DFT results

compound & symmetry & system & functional & result \\
\hline
Ni3Au3Pd2 & C222, no. 21 & - & PBEsol+DMFT & largest screened d-shell local moment in the paramagnetic phase 0.783 μ_B; maximum equal-time d-shell moment 1.040 μ_B; quasiparticle mass enhancement 1/Z 4.729 \\
1T-vanadium(IV) selenide & P-3m1, no. 164 & biaxially strained by -1.6% in the (0001) plane & PBEsol+DMFT & largest screened d-shell local moment in the paramagnetic phase 0.553 μ_B; maximum equal-time d-shell moment 1.913 μ_B; quasiparticle mass enhancement 1/Z 1.536 \\
MnHfH6 & R-3m & - & PBEsol+DMFT & largest screened d-shell local moment in the paramagnetic phase 1.088 μ_B; maximum equal-time d-shell moment 1.985 μ_B; quasiparticle mass enhancement 1/Z 2.489 \\
Tl2MnSnSe4 & I-42m & on the lattice of Tl2MnSnTe4 & PBEsol+DMFT & largest screened d-shell local moment in the paramagnetic phase 4.825 μ_B; maximum equal-time d-shell moment 4.843 μ_B \\